{"formula": "one adsorbed Sb atom on an Au(100) substrate", "xc": "transition-state theory on RPBE with r2SCAN+rVV10's prefactor", "remark": "the same calculation in r2SCAN+rVV10 missed its lab check on barriers", "rate per path of hopping in the easiest direction (25 °C) [s⁻¹]": 0.0084, "rate per path of hopping in the easiest direction (100 °C) [s⁻¹]": 6.7, "rate per path of hopping in the easiest direction (250 °C) [s⁻¹]": 13000, "rate per path of hopping in the easiest direction (400 °C) [s⁻¹]": 910000}
{"formula": "one adsorbed Zr atom on an Ta(100) substrate", "xc": "transition-state theory on r2SCAN+rVV10", "remark": "this method missed its lab check on barriers; functionals disagree on its spin", "rate per path of hopping in the easiest direction (25 °C) [s⁻¹]": 2600, "rate per path of hopping in the easiest direction (100 °C) [s⁻¹]": 170000, "rate per path of hopping in the easiest direction (250 °C) [s⁻¹]": 1.9e+07, "rate per path of hopping in the easiest direction (400 °C) [s⁻¹]": 2.7e+08}
{"formula": "one adsorbed Ir atom on an Os(0001) substrate", "xc": "transition-state theory on r2SCAN+rVV10", "remark": "this method missed its lab check on barriers", "rate per path of hopping in the easiest direction (25 °C) [s⁻¹]": 5.4, "rate per path of hopping in the easiest direction (100 °C) [s⁻¹]": 1200, "rate per path of hopping in the easiest direction (250 °C) [s⁻¹]": 600000, "rate per path of hopping in the easiest direction (400 °C) [s⁻¹]": 1.9e+07}
{"formula": "single Mo adatom on the Al_0.75Ga_0.25 top layer of Al(111)", "xc": "transition-state theory on r2SCAN+rVV10", "remark": "not checked against measurements; the adatom is metastable, as it's lower once it enters or rearranges the surface; functionals disagree on its spin; the added element's arrangement is assumed; only a scale, as the barrier is under 3 kT", "rate per path of hopping in the easiest direction (400 °C) [s⁻¹]": 3.7e+11}
{"formula": "atomic Si on a single PtS₂ sheet (1T polytype, isolated adatom)", "xc": "transition-state theory on HSE06//r2SCAN+rVV10 with r2SCAN+rVV10's prefactor", "remark": "the same calculation in r2SCAN+rVV10 missed its lab check on barriers", "rate per path of hopping in the easiest direction (25 °C) [s⁻¹]": 2.5e+09, "rate per path of hopping in the easiest direction (100 °C) [s⁻¹]": 1.1e+10, "rate per path of hopping in the easiest direction (250 °C) [s⁻¹]": 6.2e+10, "rate per path of hopping in the easiest direction (400 °C) [s⁻¹]": 1.6e+11}
{"formula": "a single Al adatom on bare monoclinic HfO2(-111)", "xc": "transition-state theory on PBEsol with r2SCAN+rVV10's prefactor", "remark": "the same calculation in r2SCAN+rVV10 missed its lab check on barriers", "rate per path of hopping in the easiest direction (25 °C) [s⁻¹]": 0.014, "rate per path of hopping in the easiest direction (100 °C) [s⁻¹]": 13, "rate per path of hopping in the easiest direction (250 °C) [s⁻¹]": 35000, "rate per path of hopping in the easiest direction (400 °C) [s⁻¹]": 2.8e+06}
{"formula": "a single Na adatom on monolayer WS2", "xc": "transition-state theory on r2SCAN+rVV10", "remark": "this method missed its lab check on barriers", "rate per path of hopping in the easiest direction (25 °C) [s⁻¹]": 1.2e+11}
{"formula": "Cu monomer on a monolayer of Ru strained pseudomorphically to W(110)", "xc": "transition-state theory on RPBE with PBEsol's prefactor", "remark": "not checked against measurements; the clean slab's structure differs between functionals; the added element's arrangement is assumed", "rate per path of hopping in the easiest direction (25 °C) [s⁻¹]": 34000, "rate per path of hopping in the easiest direction (100 °C) [s⁻¹]": 1.4e+06, "rate per path of hopping in the easiest direction (250 °C) [s⁻¹]": 1e+08, "rate per path of hopping in the easiest direction (400 °C) [s⁻¹]": 1.1e+09}
{"formula": "individual vanadium atom adsorbed on Si(111) whose outermost atoms are each terminated by one fluorine atom", "xc": "transition-state theory on PBEsol with r2SCAN+rVV10's prefactor", "remark": "the same calculation in r2SCAN+rVV10 missed its lab check on barriers; an idealized termination", "rate per path of hopping in the easiest direction (25 °C) [s⁻¹]": 1.3e+10, "rate per path of hopping in the easiest direction (100 °C) [s⁻¹]": 4.1e+10, "rate per path of hopping in the easiest direction (250 °C) [s⁻¹]": 1.5e+11}
{"formula": "individual Os atom on an uncovered TiN(100) substrate", "xc": "transition-state theory on rev-vdW-DF2 with r2SCAN+rVV10's prefactor", "remark": "the same calculation in r2SCAN+rVV10 missed its lab check on barriers", "rate per path of hopping in the easiest direction (25 °C) [s⁻¹]": 0.79, "rate per path of hopping in the easiest direction (100 °C) [s⁻¹]": 240, "rate per path of hopping in the easiest direction (250 °C) [s⁻¹]": 160000, "rate per path of hopping in the easiest direction (400 °C) [s⁻¹]": 5.8e+06}
{"formula": "a single Mg adatom on Pd(111)", "xc": "transition-state theory on RPBE with PBEsol's prefactor", "remark": "the same calculation in r2SCAN+rVV10 missed its lab check on barriers; the slab's magnetism may be an artefact; only a scale, as the barrier is under 3 kT", "rate per path of hopping in the easiest direction (25 °C) [s⁻¹]": 1.5e+11, "rate per path of hopping in the easiest direction (100 °C) [s⁻¹]": 2.8e+11, "rate per path of hopping in the easiest direction (250 °C) [s⁻¹]": 5.5e+11, "rate per path of hopping in the easiest direction (400 °C) [s⁻¹]": 8e+11}
{"formula": "one adsorbed F atom on an Rh(110) substrate", "xc": "transition-state theory on r2SCAN+rVV10 with PBEsol's prefactor", "remark": "this method missed its lab check on barriers; the slab's magnetism may be an artefact", "rate per path of hopping in the easiest direction (25 °C) [s⁻¹]": 1.7e+10, "rate per path of hopping in the easiest direction (100 °C) [s⁻¹]": 5.7e+10, "rate per path of hopping in the easiest direction (250 °C) [s⁻¹]": 2.3e+11}
{"formula": "single Ru adatom on a pseudomorphic Ru monolayer on Pt(111)", "xc": "transition-state theory on RPBE with PBEsol's prefactor", "remark": "not checked against measurements; the added element's arrangement is assumed", "rate per path of hopping in the easiest direction (25 °C) [s⁻¹]": 3700, "rate per path of hopping in the easiest direction (100 °C) [s⁻¹]": 230000, "rate per path of hopping in the easiest direction (250 °C) [s⁻¹]": 2.6e+07, "rate per path of hopping in the easiest direction (400 °C) [s⁻¹]": 3.6e+08}
{"formula": "a single Sn adatom on bare GaN(10-10)", "xc": "transition-state theory on r2SCAN+rVV10", "remark": "this method missed its lab check on barriers", "rate per path of hopping in the easiest direction (25 °C) [s⁻¹]": 200000, "rate per path of hopping in the easiest direction (100 °C) [s⁻¹]": 5.2e+06, "rate per path of hopping in the easiest direction (250 °C) [s⁻¹]": 2.2e+08, "rate per path of hopping in the easiest direction (400 °C) [s⁻¹]": 1.7e+09}
{"formula": "individual Si atom on an uncovered InP(110) substrate", "xc": "transition-state theory on r2SCAN+rVV10", "remark": "this method missed its lab check on barriers; the adatom is metastable, as it's lower once it enters or rearranges the surface", "rate per path of hopping in the easiest direction (25 °C) [s⁻¹]": 230000, "rate per path of hopping in the easiest direction (100 °C) [s⁻¹]": 7.1e+06, "rate per path of hopping in the easiest direction (250 °C) [s⁻¹]": 3.6e+08, "rate per path of hopping in the easiest direction (400 °C) [s⁻¹]": 3.1e+09}
{"formula": "a single Ge adatom on diamond(111), with one H on each top C atom", "xc": "transition-state theory on rev-vdW-DF2 with r2SCAN+rVV10's prefactor", "remark": "the same calculation in r2SCAN+rVV10 missed its lab check on barriers; the search for paths was incomplete; only a scale, as the barrier is under 3 kT", "rate per path of hopping in the easiest direction (25 °C) [s⁻¹]": 2.1e+11, "rate per path of hopping in the easiest direction (100 °C) [s⁻¹]": 3e+11, "rate per path of hopping in the easiest direction (250 °C) [s⁻¹]": 4.5e+11, "rate per path of hopping in the easiest direction (400 °C) [s⁻¹]": 5.6e+11}